First-principles data

The recoil ejection of H from the surface of Si(111), with one OH on each top Si atom (T = 0 K, cell area A = 1.15 nm², outward recoil ⊥ surface, H bound to 1 surface O, height −0.01 Å relative to the topmost atom) was studied in DFT-r2SCAN (remark: this method missed its lab check on differences between elements' cohesive energies), where its energy required to fully detach neutral H without re-optimisation of any atomic positions equals 4.52 eV.
Within RPBE on r2SCAN geometries, the recoil ejection of Cl from the surface of Si0.5Ge0.5(100)-(2×1), with one Cl on each dimer atom (kick 50° from the outward normal at a random open azimuth to the Cl atom, which has 1 Cl-Ge bond to the surface and is outermost, 1.22 nm² cell at 0 K) (remark: not checked against measurements) is found to have an energy required to fully detach neutral Cl without re-optimisation of any atomic positions of 3.27 eV.
Within DFT-r2SCAN, the recoil ejection of SiH from the surface of α-cristobalite SiO2(101) with 4.9 Si-H per nm² (SiH recoiling as a unit along the outward normal, bound to the surface by 3 Si–O bonds, its Si initially 1.35 Å below the uppermost atom, 1.63 nm² supercell at 0 K) (remark: not checked against measurements) is found to have an energy required to fully detach neutral SiH without re-optimisation of either fragment of 16.31 eV.
Within DFT-r2SCAN, the recoil ejection of NH2 from the surface of β-Si3N4(10-10) with surface densities of 4.5 nm⁻² for NH2 and 4.5 nm⁻² for NH (COM kick to NH2 along the outward normal, 1 N-Si bond to slab, group's N at depth 0.52 Å from topmost atom, A_cell = 1.32 nm², T = 0 K) (remark: not checked against measurements) is found to have an energy required to fully detach neutral NH2 without re-optimisation of either fragment of 4.68 eV.
Within r2SCAN+rVV10 on r2SCAN geometries, the recoil ejection of OH from the surface of hydroxylated monoclinic HfO2(001), with 7.6 bridging OH per nm² (kick along the outward normal to the group OH as a whole, which has 2 O-Hf bonds to the surface and whose O lies 0.51 Å below the highest atom, 1.06 nm² cell at 0 K) (remark: not checked against measurements) is found to have an energy required to fully detach neutral OH without re-optimisation of either fragment of 6.23 eV.
The recoil ejection of N from the surface of clean AlN(10-10) (outermost N atom with 3 N-Al bonds to the surface, recoil along the outward surface normal, 0.93 nm² cell, 0 K) was studied in PBEsol on r2SCAN geometries (remark: not checked against measurements), where its energy required to fully detach neutral N without re-optimisation of any atomic positions equals 9.28 eV.
The recoil ejection of F from the surface of initially bare TiN(100), then modified (N replaced by 3 F: 2.8 per nm²) (outermost F atom with 2 F-Ti bonds to the surface, recoil along the outward surface normal, 0.71 nm² cell, 0 K) was studied in PBEsol on r2SCAN geometries (remark: not checked against measurements), where its energy required to fully detach neutral F without re-optimisation of any atomic positions equals 7.06 eV.
The recoil ejection of Al from the surface of bare α-Al2O3(0001) (kick 25° from the outward normal at a random open azimuth to the Al atom, which has 3 Al-O bonds to the surface and is outermost, 1.37 nm² cell at 0 K) was studied in r2SCAN+rVV10 on r2SCAN geometries (remark: not checked against measurements), where its energy required to fully detach neutral Al without re-optimisation of any atomic positions equals 14.54 eV.
The recoil ejection of Ru from the surface of clean Ru(0001) (kick along the outward normal to the Ru atom, which has 9 Ru-Ru bonds to the surface and is outermost, 0.76 nm² cell at 0 K) was studied in RPBE on r2SCAN geometries (remark: the same calculation in r2SCAN missed its lab check on differences between elements' cohesive energies), where its energy required to fully detach neutral Ru without re-optimisation of any atomic positions equals 7.48 eV.
Within DFT-r2SCAN, the recoil ejection of O from the surface of bare α-MoO3(010) (primary knock-on atom O in the topmost position, 1 O–Mo bond to the slab, directed along the normal toward vacuum, 1.29 nm² cell, 0 K) (remark: not checked against measurements; may be a few % off, from the pseudopotentials) is found to have an energy required to fully detach neutral O without re-optimisation of any atomic positions of 6.81 eV.
Within PBEsol on r2SCAN geometries, the recoil ejection of H from the surface of clean W(110) + 3.5 H/nm² (outermost H atom with 3 H-W bonds to the surface, recoil along the outward surface normal, 0.85 nm² cell, 0 K) (remark: the same calculation in r2SCAN missed its lab check on differences between elements' cohesive energies) is found to have an energy required to fully detach neutral H without re-optimisation of any atomic positions of 3.31 eV.